Computed values

* (110)-oriented tetragonal TiRu5Si4 surface (P4/mmm), 8.3 Å film: r²SCAN+SOC electronic density of states near the Fermi level (within about 0.2 eV) 0.396 states/eV per atom
* (100)-oriented tetragonal Ba4SnF10 surface (I4/m), 9.6 Å film: DFT (PBEsol) CBM depth below vacuum 1.13 eV
* Ti3Ga, slab cut parallel to the (111) plane, about 9 Å thick, with Au for the outermost Ga: DFT (PBEsol) magnetic moment per atom 0.14 μB per atom
* rhombohedral Ba2Mg3Ag (R-3m), Sr at the Ba position, 1 in 8: r2SCAN meta-GGA unit cell dimension a 6.356 angstrom, c lattice constant 16.11 angstrom, average distance from the dopant site to its 16 nearest neighbors 3.780 angstrom, atomic volume change ΔΩ/Ω0 -1.196 %
* trigonal ordered Cd0.5Hg0.5Te (P3m1), Bi at the Te position (site 4 of 6), 1 in 24: r2SCAN meta-GGA unit cell dimension a 4.631 angstrom, c lattice constant 22.93 angstrom, average distance from the dopant site to its 4 nearest neighbors 2.831 angstrom, atomic volume change ΔΩ/Ω0 0.222 %
* hexagonal CrPdAs (P-62m), P at the As position (next to 6 Cr and 3 Pd), 11.1% P: r2SCAN meta-GGA electronic density of states near the Fermi level (within about 0.4 eV) 0.237 states/eV per atom, spin polarisation near the Fermi level 20.89 %, M_tot per cell 28.52 μ_B, maximum site-projected spin moment 3.197 μ_B
* PtGaGe (F-43m): DFT (PBEsol) bulk modulus B 131 GPa
* tetragonal Hf5SnSb2 (I4/mcm): DFT (PBEsol) C33 197.8 GPa, C44 36.82 GPa, VRH Poisson's ratio 0.315, polycrystalline P-wave velocity 4.013 km/s, S-wave velocity of the polycrystalline material 2.084 km/s, θD^el 251.8 K
* monoclinic InVO4 (C2/m), C at the O position (site 4 of 5), 1 in 16: mBEEF (remark: doubtful: it includes the strain energy of another functional's geometry) energy of substitution 7.52 eV
* (100)-oriented triclinic BaSiTe3 surface (P-1), 22.6 Å film: MACE-MPA-0+D3(BJ) (machine-learned potential) E_surf 0.27 J/m2
* cubic Fe12Co3Ni (Pm-3m): DFT (PBEsol) calculated VBM–CBM gap 0.00 eV
* scheelite-type ZrGeO4, Ga at the Zr position, 1 in 8: SCAN+rVV10 (remark: doubtful: it includes the strain energy of another functional's geometry) energy of substitution 9.19 eV
* tetragonal Na2AgCl3 (I4/mmm), neutral vacant Na site, 30-atom cell: DFT-LDA (remark: doubtful) M_tot per cell 0.001 μ_B, maximum site-projected spin moment 0.000 μ_B
* Zr6B2CS3 (C2/m), (100) surface, 15.0 Å film: r2SCAN meta-GGA calculated VBM–CBM gap 0.00 eV
* (001)-oriented tetragonal ZrIr2 surface (I41/amd), 6.2 Å film: MGGAC E_vac − EF 4.74 eV
* tetragonal Y2Ir3NiAl4 (P-4m2): r2SCAN meta-GGA electronic density of states near the Fermi level (within about 0.4 eV) 0.517 states/eV per atom
* Al6SbPAs4 (Cm): DFT (PBEsol) ΔHf -0.38 eV per atom
* tetragonal ordered Cd0.2Zn0.8Te (I-4): DFT (PBEsol) calculated min. direct gap 1.093 eV
* CaAgTeI (C2/m): HSE06+D3(BJ) calculated VBM–CBM gap 2.78 eV
* K2CuCoH6 (P-3m1), (11-20) surface, 5.6 Å film: HSE06 hybrid DFT ionisation energy 3.76 eV
* (110)-oriented tetragonal MgSc2Pd3 surface (P4/mmm), 9.3 Å film: MVS E_vac − EF 3.83 eV
* tetragonal KNaAuAsO4 (I-4): DFT-LDA (remark: doubtful: the cell and its end members may not have kept one structure) ΔE_mix vs. I-42m KNa2AsO4 and I-42m KAu2AsO4 9.147 meV per atom
* tetragonal SrNbNO2 (P4mm), La at the Sr position, 1 in 8: vdW-DF-cx (remark: doubtful: it includes the strain energy of another functional's geometry) energy of substitution -0.89 eV
* (100)-oriented tetragonal BaAgSF surface (P4/nmm), 4.2 Å film: BEEF-vdW ionisation energy 4.62 eV
* hexagonal YCu3Al2 (P6/mmm), neutral N interstitial, 36-atom cell, from the pure elements: DFT (PBEsol) ΔEf -0.78 eV
* trigonal MoAlN2 (P3m1): PBEsol+DMFT largest lasting magnetic moment of any d shell in the paramagnetic regime 0.290 μ_B, largest instantaneous d-electron local moment 1.788 μ_B, ratio of the quasiparticle effective mass to the band mass 1.178
* Rh3Bi2S2 (I213), neutral S-on-Rh antisite, 28-atom cell, from the pure elements: PET-OMat-S (machine-learned potential) ΔEf 1.84 eV
* rhombohedral Sr4Pb4S4TeSe3 (R3m): WC (remark: doubtful: it includes the strain energy of another functional's geometry) ΔHf -1.40 eV per atom
* (100)-oriented orthorhombic TaPt2Ni surface (Pmmn), 6.6 Å film: HSEsol+SOC calculated VBM–CBM gap 0.00 eV
* tetragonal Na2TlPO4 (I-42m): r²SCAN+D3(BJ) cell volume per atom 14.2 Å³ per atom
* K3HfTa2O9 (P-3m1), neutral K vacancy (site 1 of 2), 45-atom cell: r²SCAN+SOC electronic density of states near the Fermi level (within about 0.4 eV) 0.451 states/eV per atom
* (11-20)-oriented rhombohedral ordered AlP0.5Sb0.5 surface (R3m), 6.2 Å film: HSEsol calculated VBM–CBM gap 0.60 eV